With r2SCAN, we obtain for Li2CaGe (Fm-3m) an E_f of -0.49 eV atom⁻¹.